Simulation summary

## NiRhSn2 (space group P-3m1), 119Sn Mössbauer spectrum
DFT-r2SCAN results
isomer shift at Sn nuclei (CaSnO$_3$ or SnO$_2$ standard): 1.84 mm/s
Sn Mössbauer ΔE$_Q$: -0.66 mm/s
V$_{zz}$ at the Sn nucleus: 7.97 ×10²¹ V/m²
EFG asymmetry parameter η at the Sn site: 0.00

## tetragonal Sr$_2$Au$_3$Ga$_4$Sn (space group P-4m2), 119Sn Mössbauer parameters
DFT-r2SCAN results
isomer shift at Sn nuclei (CaSnO$_3$ or SnO$_2$ standard): 2.10 mm/s
Sn Mössbauer ΔE$_Q$: 1.20 mm/s
V$_{zz}$ at the Sn nucleus: -14.5 ×10²¹ V/m²
EFG asymmetry parameter η at the Sn site: 0.00

## HfZr3Sn2 (space group P-4m2), 119Sn Mössbauer spectrum
DFT-r2SCAN results
isomer shift at Sn nuclei (CaSnO$_3$ or SnO$_2$ standard): 1.64 mm/s
Sn Mössbauer ΔE$_Q$: 0.29 mm/s
EFG asymmetry parameter η at the Sn site: 0.26

## tetragonal Sr$_5$In$_2$Sn (space group I4/mcm), 119Sn Mössbauer parameters
DFT-r2SCAN results
isomer shift at Sn nuclei (CaSnO$_3$ or SnO$_2$ standard): 1.91 mm/s
Sn Mössbauer ΔE$_Q$: 0.05 mm/s
V$_{zz}$ at the Sn nucleus: -0.63 ×10²¹ V/m²
EFG asymmetry parameter η at the Sn site: 0.00

## orthorhombic NiSnSe (space group Pca2$_1$), 119Sn Mössbauer parameters
DFT-r2SCAN results
isomer shift at Sn nuclei (CaSnO$_3$ or SnO$_2$ standard): 2.26 mm/s
Sn Mössbauer ΔE$_Q$: -1.39 mm/s
V$_{zz}$ at the Sn nucleus: 16.5 ×10²¹ V/m²
EFG asymmetry parameter η at the Sn site: 0.33

## CoPtSnO6 (space group P42nm), 119Sn Mössbauer spectrum
DFT-r2SCAN results
isomer shift at Sn nuclei (CaSnO$_3$ or SnO$_2$ standard): 0.24 mm/s
Sn Mössbauer ΔE$_Q$: -0.68 mm/s
V$_{zz}$ at the Sn nucleus: 8.15 ×10²¹ V/m²
EFG asymmetry parameter η at the Sn site: 0.22

## Sr4Al3Sn (space group Pmm2), 119Sn Mössbauer spectrum
DFT-r2SCAN results
isomer shift at Sn nuclei (CaSnO$_3$ or SnO$_2$ standard): 1.86 mm/s
Sn Mössbauer ΔE$_Q$: 0.45 mm/s
V$_{zz}$ at the Sn nucleus: -4.90 ×10²¹ V/m²
EFG asymmetry parameter η at the Sn site: 0.82

## tetragonal BaAgInSn$_2$ (space group I4mm), 119Sn Mössbauer parameters
DFT-r2SCAN results
isomer shift at Sn nuclei (CaSnO$_3$ or SnO$_2$ standard): 2.34 mm/s
Sn Mössbauer ΔE$_Q$: 1.31 mm/s
V$_{zz}$ at the Sn nucleus: -15.7 ×10²¹ V/m²
EFG asymmetry parameter η at the Sn site: 0.24

## monoclinic Cu$_2$MnSnTe$_3$S (space group Cm), 119Sn Mössbauer parameters
r²SCAN+rVV10 results
isomer shift at Sn nuclei (CaSnO$_3$ or SnO$_2$ standard): 2.03 mm/s
Sn Mössbauer ΔE$_Q$: -0.39 mm/s
V$_{zz}$ at the Sn nucleus: 4.72 ×10²¹ V/m²
EFG asymmetry parameter η at the Sn site: 0.23

## cubic SnGe$_7$ (space group P-43m), 119Sn Mössbauer parameters
DFT-r2SCAN results
isomer shift at Sn nuclei (CaSnO$_3$ or SnO$_2$ standard): 1.81 mm/s
Sn Mössbauer ΔE$_Q$: 0.00 mm/s

## K2ZnSnTe4 (space group I-42m), 119Sn Mössbauer spectrum
r²SCAN+rVV10 results
isomer shift at Sn nuclei (CaSnO$_3$ or SnO$_2$ standard): 1.84 mm/s
Sn Mössbauer ΔE$_Q$: 0.14 mm/s
V$_{zz}$ at the Sn nucleus: -1.71 ×10²¹ V/m²
EFG asymmetry parameter η at the Sn site: 0.00

## RbKSnCl4 (space group I4mm), 119Sn Mössbauer spectrum
r²SCAN+rVV10 results
isomer shift at Sn nuclei (CaSnO$_3$ or SnO$_2$ standard): 4.23 mm/s
Sn Mössbauer ΔE$_Q$: 0.13 mm/s
V$_{zz}$ at the Sn nucleus: -1.51 ×10²¹ V/m²
EFG asymmetry parameter η at the Sn site: 0.00